RPBE on r2SCAN geometries predicts that dissolved Mo in WC in P-6m2 (rich limits set by the pure elements or spontaneous vacancies, ignoring other compounds) (remark: the same calculation in r2SCAN missed its lab check) has a W-rich equilibrium activation enthalpy of diffusion via V_W, with its most stable site as the zero of energy of 9.85 eV and an equilibrium E_a for W-vacancy-assisted diffusion from the ground-state site, C-rich of 9.45 eV.

RPBE on r2SCAN geometries predicts that dissolved Mo in W2C in P-31m (rich limits set by the pure elements or spontaneous vacancies, ignoring other compounds) (remark: the same calculation in r2SCAN missed its lab check) has a W-rich equilibrium activation enthalpy of diffusion via V_W, with its most stable site as the zero of energy of 4.09 eV and an equilibrium E_a for W-vacancy-assisted diffusion from the ground-state site, C-rich of 4.04 eV.

RPBE on r2SCAN geometries predicts that Ru impurity in tetragonal WSi₂ in I4/mmm (rich limits set by the pure elements or spontaneous vacancies, ignoring other compounds) (remark: the same calculation in r2SCAN missed its lab check; may not be converged with the cell's size; this route is in doubt) has a W-rich equilibrium activation enthalpy of diffusion via V_W, with its most stable site as the zero of energy of 9.02 eV and an equilibrium E_a for W-vacancy-assisted diffusion from the ground-state site, Si-rich of 8.11 eV.